Calculated properties

Within MPB, on r2SCAN with the gap of HSE06, AlH3 in R-3c is found to have a minimum pitch between two waveguides at 450 nm of 778 nm.
AuNi4Tb in F-43m was studied in r²SCAN, where its E_form equals -0.4 eV/atom.
Ag3HgO4V in P1 (start: r²SCAN, carriers: holes) was studied in G₀W₀@r2SCAN, where its single-shot GW effective mass of holes in the lightest direction equals 0.55 m0, its maximum directional hole effective mass (G₀W₀) equals 1.38 m0, its assured hole DOS mass mdh from single-shot GW equals 1.02 m0, its G₀W₀ valence-band complexity factor equals 1.3 and its assured hole complexity factor (G0W0) equals 1.3.
Within HSE, As2Cd3HgP3Sb3 in P2_1 is found to have a magnetization M of 0.0 μ_B/atom.
Within r²SCAN, BaK6Na2O12PdSc4 in P-1 is found to have a calculated density of 3.85 g cm⁻³, an E_compound − E_competing phases of 79 meV/atom and a cohesive energy of 4.83 eV/atom.
CsNi2Ge2 in I4/mmm was studied in r²SCAN, where its E_form equals -0.2 eV/atom.
SmCuO3 in Pnma was studied in r2SCAN+U, where its calculated density equals 7.33 g cm⁻³ and its E_compound − E_competing phases equals 53 meV/atom.
Within r2SCAN+rVV10, Ag2CdGa12Te20 in R3 is found to have an E_form of -0.3 eV/atom.
BrF5Sr in P2_1/m was studied in PBE0, of the electrons alone, at long wavelengths, where its linear birefringence equals 0.166 and its optical index n equals 1.441.
a (010)-oriented C2TiV surface in Pmmn was studied in GGA-PBEsol, where its surface formation energy equals 1.6 J/m^2.
Within r²SCAN, PdSc2Si3 in Pmmn is found to have an average Pd 3d5/2 screening shift of 0.73 eV.
Sr3AgCu2O6 in Cmcm was studied in r2SCAN+U, where its K0 equals 96 GPa.
S3SrTa in Pnma (start: r²SCAN) was studied in G₀W₀@r2SCAN, where its G0W0 electron lifetime at 2 eV equals 1.6 fs, its inelastic mean free path (IMFP) of 2 eV electrons from G₀W₀ equals 0.2 nm, its G0W0 hole lifetime at 2 eV equals 6.0 fs, its inelastic mean free path (IMFP) of 2 eV holes from G₀W₀ equals 1.5 nm and its inelastic mean free path (IMFP) of 5 eV electrons from G₀W₀ equals 0.6 nm.
Within r2SCAN+U, Cr5Ho13O42Sb6 in P-1 is found to have an E_form of -3.1 eV/atom.
Within ensemble Monte Carlo (on r2SCAN's valleys corrected by HSE06), B2MgSe4 in I-4 (bands: hse06, direction: fastest, kelvin: 300, field: 100, length: 50) is found to have a maximum of the electron velocity–field curve of 0.88 10⁷ cm/s, an electric field to reach 90% of the maximum electron drift velocity of 160 kV/cm, an electron drift velocity reduction from E_peak to 2E_peak of 18 %, an electron drift velocity at 100 kV/cm of 0.60 10⁷ cm/s, an average energy per electron in an electric field of 100 kV/cm of 0.060 eV and an electron ⟨v⟩ over the first 50 nm travelled at F = 100 kV/cm of 0.58 10⁷ cm/s.
PbS5Sn2 in Pnma was studied in r2SCAN+rVV10, where its V/N equals 25 A^3/atom.
AgAs2 in P21/c was studied in r²SCAN, where its theoretical Eg equals 0.6 eV.
Within r2SCAN+U, GaB4O6N in F-43m (no spin) is found to have a shear modulus of elasticity of 184 GPa and a Young's modulus of elasticity of 452 GPa.
Within r2SCAN+rVV10, GaInRb2Te4 in I-42m is found to have a K0 of 21 GPa.
Ta2O3Cl3 in Amm2 was studied in HSE, where its magnetization M equals 0.0 μ_B/atom.
The (0001) surface of KYHf2N4 in R-3m was studied in r²SCAN, where its work function Φ equals 1.6 eV.
Within r2SCAN+rVV10, NNaO in P2_1/c is found to have a magnetization M of 0.0 μ_B/atom.
Within r2SCAN+U, MgO2V in P4mm is found to have a calculated density of 4.57 g cm⁻³ and an E_compound − E_competing phases of 15 meV/atom.
Within r²SCAN, AsPd4Sn in Pnma is found to have a signed spin polarisation of the current (majority +, minority −) of 0.00 %, an ωp,min over all directions of 3.45 eV, an ωp (maximum over directions) of 3.89 eV, a ρλ of 21.5 10⁻¹⁶ Ω m², a resistivity times electron mean free path along the axis where the product is smallest of 19.0 10⁻¹⁶ Ω m² and a ρ0λ along the worst transport axis of 23.4 10⁻¹⁶ Ω m².
H2Xe in I4/mmm was studied in HSE, where its theoretical smallest direct gap equals 8.47 eV and its theoretical band gap with SOC equals 7.97 eV.
Within r²SCAN, Be15C8Li in F-43m is found to have a calculated density of 2.41 g cm⁻³, a cohesive energy of 5.20 eV/atom and an electronic density of states at the Fermi level N(EF) of 0.096 per eV per atom.
Hg4Zn3Se2S5 in C2 (bands: hse06, direction: fastest, kelvin: 300, field: 100, length: 50) was studied in ensemble Monte Carlo (on r2SCAN's valleys corrected by HSE06), where its maximum of the electron velocity–field curve equals 2.04 10⁷ cm/s, its electric field to reach 90% of the maximum electron drift velocity equals 22 kV/cm, its electron ⟨v⟩ over the first 50 nm travelled at F = 100 kV/cm equals 3.73 10⁷ cm/s and its longitudinal electron mobility (∥ E, Monte Carlo) equals 970 cm²/(V s).
Within r²SCAN, Ba5O6Y in C2/m is found to have an E_form of -2.9 eV/atom.
Within r²SCAN, AlI3La2 in P2_1/c (remark: the magnetic order is undecided) is found to have a magnetization M of 0.0 μ_B/atom.
Within r2SCAN+rVV10, a (111)-oriented NNbO surface in Pbca is found to have a surface formation energy of 1.6 J/m^2.
Within r²SCAN, Rh4AgIn5 in P3m1 is found to have a calculated density of 9.58 g cm⁻³, an E_compound − E_competing phases of 103 meV/atom, a cohesive energy of 4.00 eV/atom and an electronic density of states at the Fermi level N(EF) of 0.45 per eV per atom.
Cu5O8V2 in P2_1/c was studied in r2SCAN+U, where its shear modulus of elasticity equals 23 GPa and its Young's modulus of elasticity equals 60 GPa.